DFT results

gaseous MoO2H, name: hydridodioxomolybdenum | binary-encounter-Bethe (BEB) theory on Hartree-Fock orbitals with an ωB97M-V threshold (remark: not checked against measurements; Hartree-Fock's electronic state may differ from DFT's) | peak total electron-impact ionization cross section: 7.13 Å² | electron energy at the peak of the ionization cross section: 90 eV
the gas-phase dissociative ionization e⁻ + ClO2F → ClO2 + F⁺ + 2 e⁻ | B2GP-PLYP-D3(BJ)//ωB97X-D3(BJ) (remark: not checked against measurements) | thermochemical threshold energy at 0 K: 19.37 eV
Mo_3/Gr, lowest-energy isomer identified, without surface reaction | r2SCAN+rVV10 (remark: this method missed its lab check; the program warned about an electronic state) | binding energy per atom against isolated adatoms (positive if bound): 1.74 eV | energy to detach one atom as an isolated adatom: 2.65 eV | energy per atom relative to the bulk metal: 3.96 eV | binding energy per atom against free atoms (positive if bound): 2.02 eV
Ge(111) surface with each topmost Ge atom bonded to one H atom, etch step (*Ge)3GeH + HF(g) → (*Ge)2GeHF + *GeH (HF breaking the Ge-Ge back bond), 1.25 nm² slab model | r2SCAN+rVV10 (remark: not checked against measurements) | adsorption energy before reaction (negative if bound): -0.16 eV | reaction energy (from the separated reactants to the product): 0.58 eV
AlSb (F-43m), S on Sb's site at the intrinsic stacking fault on (111), charge +1, relative to its site in the bulk on the polar fault's lower-energy side | r2SCAN (VASP) (remark: not checked against measurements; uncertain by about 0.005 eV from the potential step across the fault) | site energy (0.5 Å from the fault's middle towards the anion face, in hexagonal stacking): 0.008 eV | site energy (3.1 Å from the fault's middle towards the cation face, in hexagonal stacking): 0.008 eV | site energy (4.0 Å from the fault's middle towards the anion face, in cubic stacking): 0.009 eV | site energy (11.2 Å from the fault's middle towards the anion face, in cubic stacking): 0.006 eV
Al (Fm-3m), free-standing 0.95 nm diameter [111] nanowire, 31 atoms per repeat | r2SCAN (remark: this method missed its lab check on elements' work functions) | work function: 3.86 eV
Mo(110) with no preadsorbed species, band of the up-and-down vibration of H bonded to three Mo (mixed with the in-plane vibration of H bonded to three Mo; one mode per cell) at the reacting site before the step Br* + H* → HBr (earlier: HBr dissociates at a bond to H), A_cell = 1.1 nm² | rev-vdW-DF2 (remark: not checked against measurements) | infrared intensity (per cell, field normal to the surface): 0.3 km/mol
amorphous HfO2 with 6.7 OH per nm², reaction [C4H9O3P]H* + HfI4 → [C4H9O3P]HfI3* + HI at a full inhibitor layer of butylphosphonic acid (bound by BuPO3H2 + OH* → PC4H10O3* + H2O; 3.3 per nm²), less one molecule per cell,, 1.19 nm² cell, gas at 10 Pa | transition-state theory on optB88-vdW//r2SCAN+rVV10 (remark: not checked against measurements; one patch of a glass that a learned potential made; with estimated vibrations) | log10 of the net rate per site in s⁻¹, ignoring competing reactions (150 °C): 2.6 | log10 of the net rate per site in s⁻¹, ignoring competing reactions (250 °C): 3.9 | log10 of the net rate per site in s⁻¹, ignoring competing reactions (350 °C): 3.7